tungsten carbide (P-6m2), Mn diffusion via vacancies, on the W sublattice, in a pair with one W vacancy | PBEsol on r²SCAN geometries (remark: not checked against measurements) | impurity–vacancy binding energy (positive if attractive): 0.11 eV
solid Nb(C9H20N3)(NMe2)4 (C9H20N3 has SMILES CCN=C([N-]C(C)(C)C)N(C)C), molecular crystal, space group P21/c, 4 formula units per primitive cell, hypothetical packing copied from the Ta analogue | r²SCAN-D4//rev-vdW-DF2 (remark: the same calculation in rev-vdW-DF2 missed its lab check on differences between like compounds) | static-lattice sublimation energy: 109.3 kJ mol⁻¹ | latent heat of sublimation at 298 K: 106.6 kJ mol⁻¹ | D4 dispersion correction to the static sublimation energy: 77.7 kJ mol⁻¹
gaseous AlMeCl2(AsH3) | PBE0-D3(BJ) | electric dipole moment: 4.67 D | HOMO energy level: -8.09 eV | calculated HOMO–LUMO gap: 7.15 eV | ZPE correction to the electronic energy: 165.9 kJ mol⁻¹ | standard entropy S° at 298 K: 422 J/(mol K) | harmonic wavenumber of the most intense infrared absorption: 527 cm^-1
Ru (0001), bare, reaction C6H6N* + NH3 → aniline + NH2* at a full inhibitor layer of aniline (bound by aniline → C6H6N* + ½ H2; 1.9 per nm²), surface cell area 1.57 nm², p = 10 Pa | transition-state theory on rev-vdW-DF2//r²SCAN+rVV10 (remark: r2SCAN+rVV10 missed its lab check on layers' densities and losses; the loss may only thin the layer) | log10 of the net rate per site in s⁻¹ at 150 °C, ignoring competing reactions: -15.1 | log10 of the net rate per site in s⁻¹ at 250 °C, ignoring competing reactions: -10.8 | log10 of the net rate per site in s⁻¹ at 350 °C, ignoring competing reactions: -8.0 | log10 of the net rate per site in s⁻¹ at 450 °C, ignoring competing reactions: -5.9
ZnInGaO4 (R3m), Mg on Ga's site | HSE06 (remark: a lower state may be missing; a charge may not be stable; the carriers may be the host's own; the host's gap may be too narrow; not checked against measurements) | (+/0) thermodynamic transition level above the valence band edge: 0.42 eV | (+/0) thermodynamic transition level below the conduction band edge: 2.62 eV
single As-for-Ni substitution 1.7 Å under the mixed Ni–Si termination of NiSi(111), crystal axes b, a, c in order of increasing length | rev-vdW-DF2 (remark: metastable, as the impurity lies over 1 eV lower away from the site) | As height above the topmost atoms of the clean surface: -1.03 Å | Δr(As) relative to the lattice site: 0.74 Å | d_min(As–Si): 2.42 Å | d_min(As–Ni): 2.53 Å | Bader charge of the arsenic atom: -0.48 e | maximum relaxation distance of any host atom: 0.73 Å
monoclinic polymorph of Hf0.5Zr0.5O2 (space group P21/c), +3% biaxial strain relative to the polar phase's (101) plane, lowest-energy orientation for this phase, one Hf16Zr16O64 SQS cell | r²SCAN+rVV10 | effective coordination number of Hf: 6.7 | mean bond length at Hf sites: 2.117 Å | effective coordination number of Zr: 6.7 | mean bond length at Zr sites: 2.128 Å | effective coordination number of O: 3.4 | mean bond length at O sites: 2.120 Å
amorphous 3:1:2 indium-gallium-zinc oxide, O atom (bonded to 3 In and 1 Zn; 3.77 Å from the defect) at interstitial H (charge -1; as H on metal; nearest metals Ga at 1.8 Å, In at 1.8 Å, Zn at 2.9 Å, In at 3.0 Å and In at 3.3 Å) | LAK on r²SCAN geometries (remark: such values missed their lab check; a learned potential made the glass; usually not the lowest form at this charge) | ¹⁷O NMR quadrupolar coupling parameter C_Q: -1.18 MHz
hydroxylated monoclinic ZrO2(-111), with 4.5 bridging OH per nm², reaction O-H* + O-Zr(NMe2)3* → (O)2Zr(NMe2)2* + HNMe2 (later ligand exchange; following O-H* + Zr(NMe2)4 → O-Zr(NMe2)3* + HNMe2; the grafted Zr is bonded to two O of the surface), 1.33 nm² cell | rev-vdW-DF2//r²SCAN+rVV10 (remark: r2SCAN+rVV10 missed its lab check on barriers; other bonds change too) | effective energy barrier including the desorption step (largest climb from any state to any later state): 1.33 eV
the gas-phase dissociation MeOH → OCH3 + H, parent molecule: methanol | ωB97M-V//ωB97X-D3(BJ) (remark: not checked against measurements) | BDE at 0 K: 4.34 eV
low-cristobalite SiO2(101) carrying 4.9 Si-H moieties per nm², reaction Si-H* + MoOCl4 → Si-(MoOCl4·H)*, 1.63 nm² surface unit cell | ωB97M-V//r²SCAN+rVV10 (remark: r2SCAN+rVV10 missed its lab check on barriers) | energy barrier with respect to the adsorbed state: 1.53 eV | transition-state energy referenced to the reactants at infinite separation: 0.97 eV
gaseous LaCl3(NHMe2), name: trichloro(dimethylamine)lanthanum | ωB97M-V//ωB97X-D3(BJ) | contribution of lanthanum 5d atomic orbitals to the molecular orbital holding the excess electron in the relaxed anion: 56 % | contribution of lanthanum 6s atomic orbitals to the molecular orbital holding the excess electron in the relaxed anion: 37 % | excess-electron MO fraction outside the free atoms' occupied AO shells (optimized anion): 7 % | excess-electron orbital RMS radius (optimised anion): 2.4 Å
bare anatase TiO2(101) slab, ordered monolayer of the amine C12H27N (R-NH2 → RNH2*, R = dodecyl), molecules packed at 2.58 per nm², 1 to a cell | BEEF-vdW on rev-vdW-DF2 geometries (remark: not checked against measurements) | average reaction energy per adsorbate (uncoated surface and gas as reference, negative = favourable): -1.74 eV
W (110), bare, reaction Hf(OiPr)4 → C12H27HfO4* + H* (by C-H scission; Hf(OiPr)4 = tetraisopropoxohafnium) at a full inhibitor layer of aniline (bound by aniline → C6H6N* + ½ H2; 2.0 per nm²), 1.48 nm² surface unit cell | r²SCAN+rVV10 (remark: not checked against measurements; no path to this product was searched) | ΔE_r for forming the adsorbed products from the non-interacting reactants: -2.18 eV
the gas-phase dissociative electron attachment e⁻ + Hf(OMe)4(NCMe) → Hf(OMe)4⁻ + MeCN, NCMe: acetonitrile | r²SCAN-D4//ωB97X-D3(BJ) (remark: not checked against measurements) | 0 K thermochemical limit for the reaction: 0.93 eV
gaseous SnMe3(SMe), name: (methanethiolato)trimethyltin | binary-encounter-Bethe (BEB) theory on Hartree-Fock orbitals with an ωB97M-V threshold (remark: not checked against measurements) | Maxwellian EII rate coefficient at kT_e = 2 eV: 7.5e-16 m³/s | Maxwellian EII rate coefficient at kT_e = 3 eV: 5.2e-15 m³/s | Maxwellian EII rate coefficient at kT_e = 5 eV: 3e-14 m³/s | Maxwellian EII rate coefficient at kT_e = 10 eV: 1.5e-13 m³/s